DFT results

HSE06 hybrid DFT gives a complex of Mg incorporated on the Al sublattice and Y incorporated on the Al sublattice in alpha-Al2O3 (space group R-3c) (ground-state configuration in each charge state) (remark: the supercell may bias an open shell's anisotropy; not checked against measurements) a ΔEf (q = 0) at a hydrostatic volume change ΔV/V0 = -1.5% of 412 meV, a ΔEf (q = 0) at a hydrostatic volume change ΔV/V0 = +1.5% of -408 meV, a change in defect formation energy at -2% biaxial strain in the (001) plane for charge state 0 of 1020 meV, a change in defect formation energy at +2% biaxial strain in the (001) plane for charge state 0 of -1029 meV, a ΔE_form (-1% strain, uniaxial stress ∥ [100], q = 0, most stable orientation) of 146 meV and a ΔE_form (+1% strain, uniaxial stress ∥ [100], q = 0, most stable orientation) of -217 meV.
HSE06 hybrid DFT gives a complex of Ga incorporated on the Si sublattice and S incorporated on the O sublattice in alpha-quartz SiO2 (ground-state configuration in each charge state) (remark: not checked against measurements) a ΔE_form at ε_vol = -1.5% (hydrostatic), q = -1, EF at VBM of 96 meV, a ΔE_form at ε_vol = +1.5% (hydrostatic), q = -1, EF at VBM of -93 meV, a ΔE_form (-2% biaxial strain, (001) plane, q = -1, EF at VBM) of 264 meV, a ΔE_form (+2% biaxial strain, (001) plane, q = -1, EF at VBM) of -256 meV, a strain-induced shift in formation energy for the lowest-energy defect orientation, uniaxial stress along [100], -1% strain, q = -1, EF = E_VBM of 34 meV and a strain-induced shift in formation energy for the lowest-energy defect orientation, uniaxial stress along [100], +1% strain, q = -1, EF = E_VBM of -103 meV.
HSE06 hybrid DFT gives a complex of P incorporated on the C sublattice and vanadium incorporated on the Si sublattice in 4H-SiC (ground-state configuration in each charge state) (remark: not checked against measurements) a ΔE_form at ε_vol = -1.5% (hydrostatic), q = +1, EF at VBM of 289 meV, a ΔE_form at ε_vol = +1.5% (hydrostatic), q = +1, EF at VBM of -282 meV, a ΔE_form (-2% biaxial strain, (001) plane, q = +1, EF at VBM) of 1036 meV, a ΔE_form (+2% biaxial strain, (001) plane, q = +1, EF at VBM) of -815 meV, a strain-induced shift in formation energy for the lowest-energy defect orientation, uniaxial stress along [100], -1% strain, q = +1, EF = E_VBM of 247 meV and a strain-induced shift in formation energy for the lowest-energy defect orientation, uniaxial stress along [100], +1% strain, q = +1, EF = E_VBM of -151 meV.
HSE06 hybrid DFT predicts that a complex of Al incorporated on the Si sublattice and an O antisite on the N site in sinoite (Si2N2O) (ground-state configuration in each charge state) (remark: the supercell may bias an open shell's anisotropy; not checked against measurements) has a ΔE_form at ε_vol = -1.5% (hydrostatic), q = +1, EF at VBM of 12 meV, a ΔE_form at ε_vol = +1.5% (hydrostatic), q = +1, EF at VBM of -28 meV, a ΔE_form (-2% biaxial strain, (001) plane, q = +1, EF at VBM) of -35 meV, a formation energy relative to the unstrained crystal at -1% strain under [100] uniaxial stress, charge +1, Fermi energy at the valence band edge of 19 meV and a formation energy relative to the unstrained crystal at +1% strain under [100] uniaxial stress, charge +1, Fermi energy at the valence band edge of -27 meV.
HSE06 hybrid DFT gives Ca on Y's site next to interstitial H in cubic Y2O3 (space group Ia-3) (in its lowest form at each charge) (remark: not checked against measurements) a ΔEf (q = 0) at a hydrostatic volume change ΔV/V0 = -1.5% of 60 meV, a ΔEf (q = 0) at a hydrostatic volume change ΔV/V0 = +1.5% of -63 meV, a ΔEf at -2% biaxial strain in the (001) plane, lowest-energy defect orientation, q = 0 of 2 meV, a ΔEf at +2% biaxial strain in the (001) plane, lowest-energy defect orientation, q = 0 of -140 meV, a ΔE_form (-1% strain, uniaxial stress ∥ [110], q = 0, most stable orientation) of -1 meV and a ΔE_form (+1% strain, uniaxial stress ∥ [110], q = 0, most stable orientation) of -39 meV.
HSE06 hybrid DFT gives a complex of O incorporated on the P sublattice and Sn incorporated on the In sublattice in zinc-blende InP (space group F-43m) (ground-state configuration in each charge state) (remark: the pair may not be bound) a ΔE_form at ε_vol = -1.5% (hydrostatic), q = +2, EF at VBM of -48 meV, a ΔE_form at ε_vol = +1.5% (hydrostatic), q = +2, EF at VBM of 41 meV, a ΔEf at -2% biaxial strain in the (001) plane, lowest-energy defect orientation, q = +2, EF = E_VBM of 58 meV, a ΔEf at +2% biaxial strain in the (001) plane, lowest-energy defect orientation, q = +2, EF = E_VBM of 260 meV, a strain-induced shift in formation energy for the lowest-energy defect orientation, uniaxial stress along [110], -1% strain, q = +2, EF = E_VBM of 58 meV and a strain-induced shift in formation energy for the lowest-energy defect orientation, uniaxial stress along [110], +1% strain, q = +2, EF = E_VBM of 38 meV.
HSE06 hybrid DFT gives a complex of a substitutional As dopant and a substitutional Te dopant in diamond cubic Si (ground-state configuration in each charge state) a ΔE_form at ε_vol = -1.5% (hydrostatic), q = +1, EF at VBM of 139 meV, a ΔE_form at ε_vol = +1.5% (hydrostatic), q = +1, EF at VBM of -138 meV, a ΔEf at -2% biaxial strain in the (001) plane, lowest-energy defect orientation, q = +1, EF = E_VBM of 304 meV, a ΔEf at +2% biaxial strain in the (001) plane, lowest-energy defect orientation, q = +1, EF = E_VBM of -85 meV, a strain-induced shift in formation energy for the lowest-energy defect orientation, uniaxial stress along [110], -1% strain, q = +1, EF = E_VBM of 99 meV and a strain-induced shift in formation energy for the lowest-energy defect orientation, uniaxial stress along [110], +1% strain, q = +1, EF = E_VBM of -45 meV.
HSE06 hybrid DFT predicts that Zn on Ga's site in zinc-blende GaAs (space group F-43m) (in its lowest form at each charge) has a ΔE_form at ε_vol = -1.5% (hydrostatic), q = -1, EF at VBM of -3 meV, a ΔE_form at ε_vol = +1.5% (hydrostatic), q = -1, EF at VBM of 2 meV, a ΔE_form (-2% biaxial strain, (001) plane, q = -1, EF at VBM) of -91 meV, a ΔE_form (+2% biaxial strain, (001) plane, q = -1, EF at VBM) of -139 meV, a formation energy relative to the unstrained crystal at -1% strain under [110] uniaxial stress, charge -1, Fermi energy at the valence band edge of -61 meV and a formation energy relative to the unstrained crystal at +1% strain under [110] uniaxial stress, charge -1, Fermi energy at the valence band edge of -34 meV.
HSE06 hybrid DFT predicts that a complex of Sr incorporated on the La sublattice and a vacant O site in A-La2O3 (ground-state configuration in each charge state) (remark: not checked against measurements) has a ΔE_form at ε_vol = -1.5% (hydrostatic), q = -1, EF at VBM of 104 meV, a ΔE_form at ε_vol = +1.5% (hydrostatic), q = -1, EF at VBM of -114 meV, a ΔE_form (-2% biaxial strain, (001) plane, q = -1, EF at VBM) of 128 meV, a ΔE_form (+2% biaxial strain, (001) plane, q = -1, EF at VBM) of -274 meV, a strain-induced shift in formation energy for the lowest-energy defect orientation, uniaxial stress along [100], -1% strain, q = -1, EF = E_VBM of -23 meV and a strain-induced shift in formation energy for the lowest-energy defect orientation, uniaxial stress along [100], +1% strain, q = -1, EF = E_VBM of -42 meV.
HSE06 hybrid DFT predicts that B on Ga's site next to Ca on Ga's site in wurtzite GaN (space group P63mc) (in its lowest form at each charge) (remark: not checked against measurements) has a ΔEf (q = 0) at a hydrostatic volume change ΔV/V0 = -1.5% of 91 meV, a ΔEf (q = 0) at a hydrostatic volume change ΔV/V0 = +1.5% of -97 meV, a change in defect formation energy at -2% biaxial strain in the (001) plane for charge state 0 of 267 meV, a change in defect formation energy at +2% biaxial strain in the (001) plane for charge state 0 of -379 meV, a ΔE_form (-1% strain, uniaxial stress ∥ [100], q = 0, most stable orientation) of -39 meV and a ΔE_form (+1% strain, uniaxial stress ∥ [100], q = 0, most stable orientation) of -108 meV.
HSE06 hybrid DFT gives Bi on B's site in cubic BAs (space group F-43m) (in its lowest form at each charge) (remark: not checked against measurements) a ΔEf (q = 0) at a hydrostatic volume change ΔV/V0 = -1.5% of 385 meV, a ΔEf (q = 0) at a hydrostatic volume change ΔV/V0 = +1.5% of -376 meV, a ΔEf at -2% biaxial strain in the (001) plane, lowest-energy defect orientation, q = 0 of 759 meV, a ΔEf at +2% biaxial strain in the (001) plane, lowest-energy defect orientation, q = 0 of -789 meV, a ΔE_form (-1% strain, uniaxial stress ∥ [110], q = 0, most stable orientation) of 158 meV and a ΔE_form (+1% strain, uniaxial stress ∥ [110], q = 0, most stable orientation) of -226 meV.